Simulation summary

transition-state theory on PBEsol with r2SCAN+rVV10's prefactor predicts that a single Mo adatom at a type-A step edge (square microfacet) of Cu(111) (remark: the same calculation in r2SCAN+rVV10 missed its lab check on barriers; the adatom is metastable, as it's lower once it enters or rearranges the surface; the prefactor is assumed, and may be tenfold off) has a rate per path of descending the step by exchange (25 °C) of 1e+09 s⁻¹, a rate per path of descending the step by exchange (100 °C) of 4.1e+09 s⁻¹, a rate per path of descending the step by exchange (250 °C) of 2e+10 s⁻¹ and a rate per path of descending the step by exchange (400 °C) of 4.9e+10 s⁻¹.
transition-state theory on RPBE with PBEsol's prefactor predicts that an isolated Rh adatom at an Ta-alloyed A-type step edge on Rh(111) (Ta in alternate edge sites) (remark: the same calculation in r2SCAN+rVV10 missed its lab check on barriers; the added element's arrangement is assumed; the prefactor is assumed, and may be tenfold off) has a rate per path of descending the step by exchange (25 °C) of 600 s⁻¹, a rate per path of descending the step by exchange (100 °C) of 50000 s⁻¹, a rate per path of descending the step by exchange (250 °C) of 7.8e+06 s⁻¹ and a rate per path of descending the step by exchange (400 °C) of 1.3e+08 s⁻¹.